With rev-vdW-DF2, we obtain for the band of the umbrella of SiH3 bonded to Si (one mode per cell) at the reacting site after the step SiH4(g) → SiH3* + H* (at two bonded surface atoms (bare Si and bare Si)) on Si(110) slab with H atoms on the remaining surface sites (cell area 1.3 nm²) (remark: the product may have lower forms) a ν̃_harm of 837 cm^-1.

With DFT (PBEsol), we obtain for the band of the antisymmetric deformation of CH3 bonded to O (2 modes per cell) at the reacting site after the step O-H* + Si(nPr)(OMe)3 → O-Si(nPr)(OMe)2* + MeOH on α-cristobalite SiO2(101) surface with 4.9 single silanol groups per nm² (cell area 1.6 nm²) (remark: such values missed their lab check in r2SCAN+rVV10; the product may have lower forms) an intensity-weighted centroid of the harmonic frequencies of 1428 cm^-1.

Calculations on the band of the antisymmetric N-H stretch of hydrogen-bonded NH2 bonded to Si (6 modes per cell) on β-Si3N4(10-10) with 4.5 NH2 and 4.5 NH per nm² (1.3 nm² cell) with r2SCAN+rVV10 (remark: such values missed their lab check in r2SCAN+rVV10) yield an intensity-weighted centroid of the harmonic frequencies of 3532 cm^-1 and a harmonic frequency of the deuterated isotopologue (D replacing H) of 2597 cm^-1.

With HSE06 at r2SCAN's lattice, we obtain for B incorporated on the Si sublattice paired with H in an interstitial position in 4H-silicon carbide (4H polytype, charge 0, C3v symmetry, local vibrational mode: the 3rd highest of 3, a bend or wag of H across its bond to C, 2-fold degenerate, in a phonon gap) (remark: its lab check passed, but had no case like this) a harmonic mode frequency ω (96-site supercell, Brillouin zone sampled at one point) of 649 cm^-1.

Calculations on the band of the umbrella of CH3 bonded to Si (3 modes per cell) at the reacting site after the step SiMe3(NMe2) → SiMe3* + NMe2* on bare α-Al2O3(0001) (1.4 nm² cell) with r2SCAN+rVV10 (remark: such values missed their lab check in r2SCAN+rVV10; the product may have lower forms) yield an intensity-weighted centroid of the harmonic frequencies of 1254 cm^-1 and a harmonic frequency of the deuterated isotopologue (D replacing H) of 995 cm^-1.

With RPBE at r2SCAN's lattice, we obtain for Mg on Hf's site next to N on O's site in monoclinic HfO2 in P21/c (charge +2, at a 3-fold site of O, C1 symmetry, local vibrational mode: the highest of 2, mainly a stretch of O-N) (remark: its lab check passed, but had no case like this) a ν_harm of 1133 cm^-1.

Calculations on Al on Ga's site next to interstitial F in wurtzite GaN in P63mc (charge +1, Cs symmetry, local vibrational mode: the 2nd highest of 7) with HSE06 at r2SCAN's lattice (remark: may lie within the host's longitudinal optical band) yield a ν_harm of 775 cm^-1.